Calculated properties

* Y2AlGaN4 (R3m): DFT-PBEsol density 5.921 g/cm^3, average distance from each atom to its closest neighbor 2.233 Å, a 3.219 Å, c-axis length 30.99 Å, avg. NN distance at the Al site (6 neighbors) 2.164 Å
* Li₃SbTe₄ (Pm3̄m): DFT-PBEsol density 5.324 g/cm^3, average distance from each atom to its closest neighbor 2.942 Å, a 5.883 Å, avg. NN distance at the Li site (6 neighbors) 2.942 Å
* ordered VSSe₀.₅Te₀.₅ (P3m1): PBE+D3(BJ) density 5.508 g/cm^3, average distance from each atom to its closest neighbor 2.418 Å, a 3.292 Å, c-axis length 11.97 Å, avg. NN distance at the V site (6 neighbors) 2.463 Å
* La2ReO5 (P4/n): DFT-PBEsol density 7.878 g/cm^3, average distance from each atom to its closest neighbor 2.085 Å, a 8.792 Å, c-axis length 5.933 Å, avg. NN distance at the La site (8 neighbors) 2.518 Å